Simulation summary

Crystal & Case & Theory & Remark & Segregation energy from the seventh atomic layer to the third atomic layer (a threefold site next to one anion) (negative if favourable) [eV] \\
\hline
clean GaAs(001)-β2(2×4) & neutral S atom on As's site, 2.55 nm² cell & rev-vdW-DF2//r2SCAN+rVV10 & r2SCAN+rVV10 missed its lab check; includes a rearrangement of the surface; the reference has a trapped carrier, so it depends on that one's depth & -0.59 \\